Simulation summary

FeNi3B4 (Amm2, No. 38); SevenNet-l3i5 (machine-learned potential) (remark: doubtful: it relaxed to a cell whose proportions differ from the given one's by over 8%); Voigt–Reuss–Hill shear modulus 76.44 GPa; Young's modulus (Voigt–Reuss–Hill average) 208.7 GPa
InTaO2S2 (Cmmm, No. 65); SevenNet-l3i5 (machine-learned potential); Voigt–Reuss–Hill shear modulus 38.83 GPa; Young's modulus (Voigt–Reuss–Hill average) 103.2 GPa; Poisson's ratio from the Hill-averaged bulk and shear moduli 0.329; v_L (polycrystal) 4.905 km/s; transverse wave speed c_T in a polycrystalline solid 2.475 km/s; Debye temperature Θ_D from the average sound velocity 320.6 K